* substitutional N on the Se site in freestanding 2H-WSe2 monolayer: rev-vdW-DF2 (remark: a lower bound, as the guest's own compounds aren't counted; not checked against measurements) neutral dopant formation energy in W-rich conditions with N2(g) as the N reference 0.29 eV, neutral dopant formation energy in Se-rich conditions with N2(g) as the N reference 1.03 eV
* Ti substituting for W adjacent to V_S in free-standing monolayer 2H-WS2: HSE06 hybrid DFT (remark: not checked against measurements) formation energy when neutral (from hcp Ti, bcc W and α-S) 2.54 eV